formula; system; method; remark; s-like net spin within the atom's PAW radius [electrons]; np↑ − np↓ within the atomic PAW sphere [electrons]; d component of the site-projected spin magnetisation (PAW sphere) [electrons]
a-InGaZnO4 obtained at a quenching rate of 270 K ps⁻¹; "In atom (neighbours O at 2.09, 2.09, 2.11, 2.18 and 2.24 Å; nearest metal In at 3.10 Å; 7.96 Å from the defect) at an O vacancy holding one H (charge 0; as H on metal; the missing O was bonded to 2 In, 1 Ga and 1 Zn; nearest metals Ga at 1.8 Å, Zn at 1.8 Å, In at 2.3 Å, In at 3.5 Å and In at 3.6 Å)"; r2SCAN; "a learned potential made the glass; this form is never the stable one in HSE06"; 0.001; 0.002; 0.001